Within ωB97M-V//ωB97X-D3(BJ), gaseous GeCl3(OEt) (name: trichloro(ethoxy)germane) (remark: the ion is at best metastable) is found to have a positive-ion energy change on relaxing from the neutral's geometry of -0.78 eV. Within r²SCAN on HSE06 geometries, molybdenum at a substitutional site (MoSi) in diamond cubic Si (space group Fd-3m, no. 227) (charge -1, spin 1/2, about D2d symmetry, nucleus: Mo with 4 Si at 2.41 Å, part of the defect and with the most spin) (remark: transition-metal guests' couplings missed their lab check; the orbital term is left out, and may be large) is found to have an isotropic ⁹⁵Mo hyperfine coupling a of 18.6 MHz and an axial ⁹⁵Mo hyperfine coupling b (A∥ = a + 2b) of -10.9 MHz. The etch step *RuF4 + *F → RuF5(g) (the Ru is an adatom, and takes F from the terrace) on Ru(0001) with its terrace covered by 4.0 F per nm² (lateral cell area of 1.01 nm²) was studied in r²SCAN+rVV10 (remark: its electronic state is in doubt), where its Bader charge of the reacting F atom at the transition state equals -0.66 e. Within DD-r²SCAN, interstitial Rh in 4H-SiC (space group P63mc) (net spin 0 μB at charge +3 and 1 μB at charge +2) (remark: such barriers missed their lab check, and real ones can be far lower) is found to have a height of the crossing point above the initial-state minimum in the configuration coordinate diagram, hole capture at q = +2 of 0.04 eV and a non-radiative hole-capture barrier by Marcus theory, starting from charge state +2 of 0.05 eV.